DFT results

Hg-doped GaAs (F-43m, 6.25% of Ga sites substituted, 1.4×10²¹ cm⁻³), periodically repeated neutral dopants, lattice constants fixed at the undoped r2SCAN values, no SOC / LAK on r²SCAN geometries (remark: not checked against measurements) / dopant scattering strength for holes 0.29 eV from the band edge at scattering vector 0.78 Å⁻¹, as rms matrix element times cell volume 130 eV Å³